Calculated properties

compound; symmetry; system; method; surface energy [J/m2]
Ag2MgSiTe4; I-42m; (101) surface; r2SCAN; 0.29
ordered CaHg0.5Zn0.5S2; I-42m, #121; (102) slab; r2SCAN; 0.43